| crystal | symmetry | system | method | remark | result |
|---|---|---|---|---|---|
| Ru | P63/mmc | jump of one solute Zr atom into a neighboring Ru vacancy, 2.64 Å jump with fractional vector 0.33, 0.67, 0.5 | r2SCAN + a wind-force scattering model | this method missed its lab check; its sign is often wrong in transition metals | wind effective charge–resistivity product K for current along the hop direction (negative if the atom is pushed with the electrons) 82 micro-ohm cm; electron-wind coefficient K = Z*_wind ρ for current along c (negative for a push along the electron flow) 73 micro-ohm cm; wind-force coefficient K, product of the wind effective valence and the resistivity, with current normal to the c axis (negative = pushed with the electron flow) 98 micro-ohm cm |
| cleavage of the Si–O bond by HCl in water for the Si(OSiH3)2(OH)-OSiH3 cluster model of SiO2 | - | 3 further explicit waters, etchant at 1 mol/L, its parts already together, direct path with no adduct | ωB97M-V/C-PCM//B3LYP-D4 | this method missed its lab check | free energy of activation ΔG_act (25 °C, max. rise from reactants or any prior minimum) 87.2 kJ mol⁻¹; decadic logarithm of the Eyring–Polanyi rate per bond in s⁻¹ at 25 °C with the pre-formed etchant complex at 1 mol dm⁻³ -2.5 |
| Pca2_1 HfO2:(La,Y) with 6.25% La and 6.25% Y on the cation sublattice and 3.12% charge-compensating V_O on the O sublattice | - | stress-free, one quasi-random Hf28La2Y2O62 cell, uniform polarization reversal through the tetragonal structure | r2SCAN+rVV10 | includes an atom's hop to another site; the tetragonal structure is distorted | average displacement of the anions with respect to the cations 0.417 Å; average dynamical charge per anion along the switching path -1.98 e |
| the reaction CCCCC* → CCC* + C2* on Al-terminated RuAl(100) | - | - | RPBE//rev-vdW-DF2 | - | reaction barrier measured from the adsorbed reactant 1.77 eV |
| two-atom system of uncharged Zn and Ge in free space | - | lowest electronic state found, relative to the separate atoms | scalar-relativistic LDA | not checked against measurements | V(r = 0.25 Å) 9801.3 eV; V(r = 0.3 Å) 6448.6 eV; V(r = 0.35 Å) 4288.3 eV; V(r = 0.4 Å) 2910.2 eV; V(r = 0.45 Å) 2054.7 eV; V(r = 0.5 Å) 1499.0 eV |
| gaseous InCl(OH) | - | name: chloro(hydroxo)indium | PBE0-D3(BJ)//ωB97X-D3(BJ) | not checked against measurements | VIE 8.90 eV; IE_ad 7.94 eV; VEA 2.22 eV; adiabatic electron affinity 2.83 eV; vertical detachment energy of the anion 3.27 eV |
| TS3 (Si(OH)3-OSiH3 + HF, Si–O cleavage path, SiO2 cluster model, aq.) | - | 6 further explicit waters, etchant at 1 mol/L, associative path; at this point: Si-O breaks | B3LYP-D4/C-PCM | - | Si–O distance to the leaving group 2.195 Å; modulus of the imaginary frequency ωi 115 cm⁻¹ |
| CHCHCCCHCHCC* → CCCHCHCC* + C2H2* on Al/Ir-terminated IrAl(110) | - | - | RPBE//rev-vdW-DF2 | - | reaction barrier measured from the adsorbed reactant 1.46 eV |
| bixbyite indium sesquioxide | - | As_{O} center, charge +1, As relaxed off the site | HSE | - | on-site force constant of As along the softest direction 9.8 eV/Å²; on-site IFC of As (intermediate axis) 18.0 eV/Å²; largest eigenvalue of the on-site force-constant matrix of As 25.1 eV/Å² |
| bare Mo(110) | - | H2O adsorbed on a full inhibitor layer of aniline (bound by aniline → C6H6N* + ½ H2; 2.6 per nm²), 1.54 nm² cell | r2SCAN+rVV10 | - | shortest oxygen–hydrogen distance, from the molecule to the surface 2.18 Å; net Bader charge of the adsorbed molecule -0.01 e |
| gaseous GaMe3(OH2) | - | name: aquatrimethylgallium | B2GP-PLYP-D3(BJ)//ωB97X-D3(BJ) | not checked against measurements | VIE 9.04 eV; IE_ad 7.85 eV |
| clean silicon (001) surface with a 2×1 reconstruction | - | reaction AsH3(g) → AsH2* + H* (dissociative adsorption; AsH2 goes to the Si atom and H to the Ge atom) at the two atoms of one dimer (bare Si and bare Ge), 2.36 nm² cell | transition-state theory on RPBE//r2SCAN+rVV10 | r2SCAN+rVV10 missed its lab check on barriers | log₁₀ of the first-order rate constant for reaction from the adsorbed state, in s⁻¹, at 800 °C 9.7; log₁₀ of the first-order rate constant for reaction from the adsorbed state, in s⁻¹, at 1000 °C 10.2 |
| aqueous SiH(GeH3)2-GeH3 + F⁻ reaction (Si–Ge cleavage, SiGe cluster model) | - | 3 further explicit waters, etchant at 1 mol/L, associative path | PBE0-D3(BJ)/SMD//B3LYP-D4 | this method missed its lab check; ωB97M-V's barriers for Ge and SiGe are far above those from measured etch rates | free energy of activation ΔG_act (25 °C, max. rise from reactants or any prior minimum) 103.9 kJ mol⁻¹; log10 of the pseudo-first-order Eyring rate constant per bond in s⁻¹ at 25 °C and 1 mol/L etchant -5.4 |
| am-InGaZnO4 | - | O atom (bonded to 1 In, 1 Ga and 1 Zn; to 2 In, 1 Ga and 1 Zn without the defect; 2.86 Å from the defect) at interstitial H (charge -1; as H on metal; nearest metals In at 1.9 Å, In at 2.0 Å, Zn at 3.3 Å, Zn at 3.3 Å and Ga at 3.3 Å) | HSE06 on r2SCAN geometries | such values missed their lab check; a learned potential made the glass; usually not the lowest form at this charge | ¹⁷O NMR quadrupolar coupling parameter C_Q 5.09 MHz |
| CaNiGe | P4/nmm | r2SCAN structure | HSE06 + Boltzmann transport with a constant mean free path | the same calculation in r2SCAN missed its lab check; so anisotropic that a polycrystal's value can lie far from the mean | apparent charge-carrier density from the modulus of the mean Hall constant at 295 K 6.99 ×10²² cm⁻³; Hall mobility per nanometre of carrier mean free path (T = 295 K) 0.754 cm² V⁻¹ s⁻¹ |
| neutral loss of CF3 on electron ionization of gaseous Si(CF3)Cl (products: SiCl⁺ + CF3 + 2 e⁻) | - | - | PBE0-D3(BJ)//ωB97X-D3(BJ) | not checked against measurements | minimum energy thermochemically required for the reaction at 0 K 10.18 eV |
| two-atom system of uncharged Ne and Ag in free space | - | lowest electronic state found, head-on collision, by centre-of-mass energy | scalar-relativistic ωB97M-V | not checked against measurements | minimum approach distance at an energy of 1 eV 2.030 Å; minimum approach distance at an energy of 3 eV 1.750 Å; minimum approach distance at an energy of 10 eV 1.466 Å; minimum approach distance at an energy of 30 eV 1.219 Å; minimum approach distance at an energy of 100 eV 0.945 Å; minimum approach distance at an energy of 300 eV 0.706 Å |
| amorphous In-Ga-Zn-O (In:Ga:Zn = 1:3:6) | - | O atom (bonded to 3 Ga at 1.89 to 1.91 Å), defect-free, quenched sample 4 | LAK on r2SCAN geometries | such values missed their lab check; a learned potential made the glass | ¹⁷O NMR quadrupolar coupling parameter C_Q 5.43 MHz |
| La-doped HfO2/SiO2/Si(001) | - | Si atom (bonded to 1 O at 1.67 Å and 3 Si at 2.33 to 2.43 Å; 0.6 Å into the Si from the Si/SiO2 interface at the channel's lower face) in a stack | HSE06 ΔSCF | atoms' shifts narrowly missed their lab check; one small model of the interface; the frozen core made Si's shifts 12% too large in test molecules | silicon 2p binding energy minus its average over the interior of the Si layer 0.96 eV |
| gaseous RhBr(CO)3⁺ | - | cation of: bromotricarbonylrhodium | ωB97M-V//ωB97X-D3(BJ) | - | spin multiplicity of the ground state 2 |
| SH⁻ + WCl5 fragmentation channel in DEA to gaseous WCl5(SH) | - | - | PBE0-D3(BJ)//ωB97X-D3(BJ) | not checked against measurements | minimum energy thermochemically required for the reaction at 0 K -0.75 eV |
| MoOCl(a) → MoO(a) + Cl(a) on the Si-terminated (110) face of Mo3Si | - | - | harmonic transition-state theory on optB88-vdW//rev-vdW-DF2 | the same calculation in rev-vdW-DF2 missed its lab check on barriers | base-10 logarithm of the forward reaction rate constant in s⁻¹ at 200 °C 2.9; base-10 logarithm of the forward reaction rate constant in s⁻¹ at 300 °C 4.6; base-10 logarithm of the forward reaction rate constant in s⁻¹ at 400 °C 5.7; log10 of the reverse rate coefficient in s⁻¹ per surface site at 300 °C, for unit coverages of the reacting species 10.3 |
| amorphous SiO2 with 4.1 OH groups per square nanometer | - | reaction O-H* + HfCl4 → O-HfCl3* + HCl (first ligand exchange), 1.45 nm² cell | transition-state theory on HSE06-D3(BJ)//r2SCAN+rVV10 | r2SCAN+rVV10 missed its lab check on barriers; one patch of a glass that a learned potential made; the products lie above the transition state; the reference surface relaxed to a lower form | log₁₀ of the first-order rate constant for reaction from the adsorbed state, in s⁻¹, at 100 °C 3.9; log₁₀ of the first-order rate constant for reaction from the adsorbed state, in s⁻¹, at 200 °C 5.7; log₁₀ of the first-order rate constant for reaction from the adsorbed state, in s⁻¹, at 300 °C 6.9; log₁₀ of the first-order rate constant for reaction from the adsorbed state, in s⁻¹, at 400 °C 7.8 |
| bare (0001)-oriented α-Al2O3 substrate | - | ordered monolayer of the carboxylic acid C11H5F17O2 (R-COOH → RCOO* + H*, R = 1H,1H,2H,2H-perfluorodecyl, H* on a surface anion), 3.41 molecules per nm², 2 per cell | r2SCAN+rVV10 on rev-vdW-DF2 geometries | this kind of calculation missed its lab check; such changes were mostly too negative; includes a rearrangement of the surface | ΔΦ (vacuum level shift, no band bending) 0.66 eV |